DFT results

formula, symmetry, functional, cell volume per atom [A^3/atom]
LaYIr2Zn, Pmmn, PET-OMat-S (machine-learned potential), 21.2
BeCd5S6, P3m1, DFT (PBEsol), 23.1